Formula	Symmetry	Case	Theory	Result
TaRhIr2	P4/mmm	-	PBEsol	D(E) averaged from about 0.2 eV below to about 0.2 eV above EF 0.397 states/eV per atom; average Fermi velocity 6.019 10⁵ m/s; direction-averaged Drude plasma frequency 5.442 eV; bare in-plane plasma frequency ωp,ab 5.559 eV; c-axis Drude plasma frequency 5.199 eV; bulk resistivity × MFP, directional mean 11.70 10⁻¹⁶ Ω m²
NbTaAl6	C2/m	biaxially strained by +2% in the (001) plane	PBEsol	D(E) averaged from about 0.2 eV below to about 0.2 eV above EF 0.145 states/eV per atom; strain-induced change in total energy 10.80 meV/atom; mean in-plane normal stress in the tension-positive convention 5.385 GPa
Ag2PNS4	Cm	-	LDA	D(E) averaged from about 0.2 eV below to about 0.2 eV above EF 0.433 states/eV per atom
Ru7Co	P4/mmm	-0.8% uniaxial strain along [001]	r²SCAN	D(E) averaged from about 0.2 eV below to about 0.2 eV above EF 1.096 states/eV per atom; strain-induced change in total energy 1.044 meV/atom; σ_uniaxial (tensile > 0) -2.938 GPa